Simulation summary

- monoclinic ZrCl3 (C2/m, No. 12): r²SCAN+rVV10 elastic tensor component C46 -2.5 GPa
- rhombohedral ThH2Cl2 (R-3m, No. 166): r²SCAN+rVV10 conduction-band density-of-states effective mass 5.4 mₑ, N_c at 300 K 3.2e+20 cm⁻³, energy difference between the first and second conduction bands 0.00 eV, hole mass 1.2 mₑ, DOS effective mass m*_DOS (holes) 3.7 mₑ, hole effective density of states (Nv) at 300 K 1.8e+20 cm⁻³
- tetragonal Pd2CuAu (P4/mmm, No. 123): r2SCAN meta-GGA per-atom electron population of the occupied Pd(4d) states 9.4, palladium 4d band centre (filled states only, Fermi level at zero) -2.26 eV, per-atom electron population of the occupied Cu(3d) states 9.8, copper 3d band centre (filled states only, Fermi level at zero) -2.07 eV, per-atom electron population of the occupied Au(5d) states 9.7, gold 5d band centre (filled states only, Fermi level at zero) -4.07 eV
- triclinic MgGa4Sn (P-1, No. 2): r2SCAN meta-GGA Ga–Ga nearest-neighbor distance 2.57 angstrom, Mg–Ga nearest-neighbor distance 2.74 angstrom, Ga–Sn nearest-neighbor distance 2.83 angstrom